Simulation summary

Q: What does HSE06 give for a Rh atom occupying a Zn lattice site (RhZn) in zincite (ZnO) (charge +2, spin 1/2, about Cs symmetry, nucleus: Rh with 5 O at 1.89 to 2.05 Å, part of the defect and with the most spin) (remark: transition-metal guests' couplings missed their lab check; the orbital term is left out, and may be large)?
A: The isotropic ¹⁰³Rh hyperfine coupling a is 48.7 MHz and the axial ¹⁰³Rh hyperfine coupling b (A∥ = a + 2b) is 24.4 MHz.

Task: estimate the DD-PBE0 on HSE06 geometries result for a Rh atom occupying a Hf lattice site (RhHf) in HfZrO4 [Pc, No. 7] (polar orthorhombic phase, Hf and Zr in alternate (001) planes, charge +1, spin 1, about C1 symmetry, nucleus: Rh with 6 O at 1.80 to 2.07 Å, part of the defect and with the most spin) (remark: transition-metal guests' couplings missed their lab check; the orbital term is left out, and may be large).
Answer: isotropic ¹⁰³Rh hyperfine coupling a 36.6 MHz and axial ¹⁰³Rh hyperfine coupling b (A∥ = a + 2b) -10.4 MHz

Task: estimate the PBEsol on HSE06 geometries result for Rh on Si's site in 3C-SiC [F-43m] (3C polytype, charge 0, spin 1/2, about C3v symmetry, nucleus: Rh with 4 C at 1.99 to 2.03 Å, part of the defect and with the most spin) (remark: transition-metal guests' couplings missed their lab check; the orbital term is left out, and may be large).
Answer: isotropic ¹⁰³Rh hyperfine coupling a 3.26 MHz and axial ¹⁰³Rh hyperfine coupling b (A∥ = a + 2b) -9.96 MHz